GGA-PBEsol predicts that a Sb atom occupying a Cr lattice site in a sheet of CrMn$_2$O$_6$ (1/4 substitution) has a workfunction of 7.17 eV.

GGA-PBE gives a (010) slab of Rb$_2$Pd$_3$Se$_4$ [Fddd] (8.5 Å slab) a workfunction of 4.34 eV.